bare Ru(0001) surface, surface Ru atom (bonded to 9 Ru, and to C of the adsorbate; level with the adsorbate-free surface's top heavy atom; one of 6 alike) beside reacted GaMe3 (split into CH3Ga (on Ru) and 2 × CH3 (on Ru)), coverage 0.99 per nm² by PBEsol ΔSCF on r2SCAN+rVV10 geometries (remark: its lab check passed, but had no case like this; other products may be lower) -> Ru 3d5/2 BE (vs. E_F, one-point calibration to experiment) 279.81 eV, Ru 3d5/2 BE shift from the substrate signal -0.18 eV
clean RuAl(110), surface Ru atom (bonded to 6 Al and 4 Ru, and to 2 C of the adsorbate; 0.2 Å above the adsorbate-free surface's top heavy atom; one of 2 alike) beside intact adsorbed hexafluorobutadiene, coverage 1.00 per nm² by r2SCAN ΔSCF on r2SCAN+rVV10 geometries (remark: its lab check passed, but had no case like this; its calibration, in a metal, may not carry over; at best metastable, as a reacted form is lower) -> Ru 3d5/2 BE (vs. E_F, one-point calibration to experiment) 279.12 eV